Computed values

r²SCAN predicts that the (103) surface of ErHf2Os3 (P4/mmm) has a surface energy γ of 2.6 J/m2.